Calculated properties

1. Cr₂CeB₆ (Immm, orthorhombic): r²SCAN nearest neighbours (B–B) 1.75 Å, nearest neighbours (Cr–B) 2.11 Å, nearest neighbours (Ce–B) 2.79 Å
2. C₁₈H₁₆N₁₄O₂Zn (P1̄, triclinic): r2SCAN+rVV10 energy of formation -0.06 eV per atom
3. Al₅Ir₆Zr (Cmmm, orthorhombic): r²SCAN nearest neighbours (Ir–Al) 2.58 Å, nearest neighbours (Zr–Ir) 2.72 Å
4. Cu2V7S12 (P-1): r²SCAN plasma frequency 0.80 eV, rms Fermi velocity 1.50 ×10⁵ m/s, resistivity times mean free path 121 ×10⁻¹⁶ Ω m², lowest plasma frequency 0.59 eV, highest plasma frequency 1.01 eV, resistivity times mean free path along best axis 80.3 ×10⁻¹⁶ Ω m²